Computed values

r2SCAN on HSE06 geometries run on wurtzite aluminum nitride, Ag substituting for Al, charge 0, spin 1, about C1 symmetry, nucleus: Ag with 4 N at 2.12 to 2.17 Å, part of the defect, 2.17 Å from the atom with the most spin (remark: transition-metal guests' couplings missed their lab check; the orbital term is left out, and may be large) finished: silver-107 anisotropic hyperfine interaction parameter b (with A∥ = a + 2b) = 5.91 MHz
PBEsol on HSE06 geometries run on β-silicon nitride, interstitial Ag, charge -2, spin 1/2, about Cs symmetry, nucleus: Ag with 6 N at 2.55 to 2.89 Å and 5 Si at 2.63 to 2.92 Å, part of the defect, 2.7 Å from the atom with the most spin (remark: transition-metal guests' couplings missed their lab check; this charge is never the stable one) finished: silver-107 anisotropic hyperfine interaction parameter b (with A∥ = a + 2b) = 0.80 MHz